First-principles data

At the HISS level, TiIrCoAl intermetallic [P4mm] shows a density of electronic states g(E) within roughly 0.4 eV on either side of the Fermi level of 0.275 states/eV per atom.